{"compound": "In/diamond(001) Schottky junction", "method": "r2SCAN with HSE06 band edges", "remark": "this method failed its lab check", "electron injection barrier [eV]": 4.47, "hole injection barrier [eV]": 0.83, "measured": "In on C (diamond): Schottky barrier for holes 0.81 eV ((001) face, hydrogen-terminated surface, I-V)"}
{"compound": "Nb2Se3 on SiGe(110)", "method": "r2SCAN with HSE06 band edges", "remark": "this method failed its lab check", "electron injection barrier [eV]": 0.51, "hole injection barrier [eV]": 0.52}
{"compound": "ZrPd3/6H-SiC(0001) Schottky junction", "method": "r2SCAN with HSE06 band edges", "remark": "this method failed its lab check", "electron injection barrier [eV]": 1.12, "hole injection barrier [eV]": 1.79}
{"compound": "TaSi2/BeTe(110) Schottky junction", "method": "r2SCAN with HSE06 band edges", "remark": "this method failed a lab check: a barrier's change between two contacts on one III–V crystal; this method failed a lab check: a barrier's change between two nitrides or other such compounds on Si or Ge", "electron injection barrier [eV]": 1.59, "hole injection barrier [eV]": 0.82}